Calculated properties

[r²SCAN] Hf1 Ir1 Zn1 (Cmcm, #63): crystal density = 14.43 g cm⁻³, E_hull (compound itself excluded from the hull) = -95 meV atom⁻¹, E_coh per atom = 5.81 eV per atom, DOS(EF) = 0.34 per eV per atom